Calculated properties

Within r2SCAN shifted to the HSE06 gap, RbCdSbF6 [No. 143] is found to have a refractive index at 589 nm (E ⊥ c) of 1.65 and a refractive index for 589 nm light polarised parallel to the c-axis of 1.56.
YB [No. 63] was studied in r2SCAN+rVV10, where its ħω_p equals 4.52 eV, its v_F,rms equals 4.87 ×10⁵ m/s, its ρλ equals 12.3 ×10⁻¹⁶ Ω m², its minimum plasma energy ħω_p equals 3.60 eV, its largest principal plasma frequency equals 5.72 eV and its best-axis ρλ equals 8.16 ×10⁻¹⁶ Ω m².
Within r2SCAN, Mg3Cu5 [P4/mmm] is found to have a N_3d(E_F) of Cu in states/(eV·Cu atom) of 0.068.
Within r2SCAN+U, Ce11O20 [No. 2] is found to have an E_form of -3.80 eV atom⁻¹.
Ti5Ga3S [No. 193] was studied in r2SCAN, where its d ln μ/d ln V of the magnetic moment μ equals 2.37 and its bulk modulus (K) equals 129 GPa.
C5H6N2O2S [No. 2] was studied in r2SCAN+rVV10, where its elastic stiffness constant C44 equals 3.6 GPa, its elastic stiffness constant C55 equals 8.6 GPa, its elastic stiffness constant C66 equals 8.2 GPa, its elastic stiffness constant C14 equals -0.5 GPa, its elastic stiffness constant C15 equals -0.6 GPa and its elastic stiffness constant C16 equals 1.4 GPa.
Sc2PtGa2 [No. 127] was studied in r2SCAN, where its electron occupation of the 3d subshell per scandium atom equals 1.8, its centre of gravity of the occupied Sc 3d states with respect to the Fermi energy equals -1.78 eV, its electron occupation of the 5d subshell per platinum atom equals 8.9, its centre of gravity of the occupied Pt 5d states with respect to the Fermi energy equals -3.43 eV, its electron occupation of the 4s subshell per gallium atom equals 1.1 and its centre of gravity of the occupied Ga 4s states with respect to the Fermi energy equals -6.86 eV.
Y2Pd2O7 [No. 227] was studied in HSE06, where its computed bandgap equals 2.66 eV.
Within r2SCAN+rVV10, Rb6Sn3Cl14 [P3] is found to have an E_form of -1.76 eV atom⁻¹.
Within r2SCAN shifted to the HSE06 gap, BaCmSi4N7 [No. 186] is found to have a refractive index in the long-wavelength limit of 2.18, a high-frequency dielectric constant ε_∞ of 4.77, a real refractive index (589 nm) of 2.24, a Δn (long-wavelength limit) of 0.009, an optical anisotropy Δn (589 nm) of 0.011 and an Abbe number V_d of 32.
CrCo2Rh9 [P4/mmm] was studied in r2SCAN, where its E_form equals -0.04 eV atom⁻¹.
La4Sn2O [P21/m] was studied in r2SCAN, where its elastic stiffness constant C46 equals 0.2 GPa.